First-principles data

With ωB97M(2)//PBE0-D3(BJ), we obtain for the gas-phase reaction ZrEt(OMe)3 → ZrEt(OMe)2 + OMe (remark: not checked against measurements) a bond dissociation enthalpy at 298 K of 494.0 kJ/mol.

With harmonic transition-state theory on optB88-vdW//rev-vdW-DF2, we obtain for the reaction cyclo[CH2CH2CH2CH2CH2]* → cyclo[CH2CH2CH2CH2CH]* + H* on Si-terminated PtSi(011) (axes b < a < c) (remark: the same calculation in rev-vdW-DF2 missed its lab check on barriers) a log10 of the forward rate constant in s⁻¹ (200 °C) of -0.2, a log10 of the forward rate constant in s⁻¹ (300 °C) of 1.9, a log10 of the forward rate constant in s⁻¹ (400 °C) of 3.3, a log10 of the backward rate constant in s⁻¹ (300 °C, per site at unit coverages) of -6.7 and a log10 of the reaction probability per collision from the gas (300 °C) of -9.5.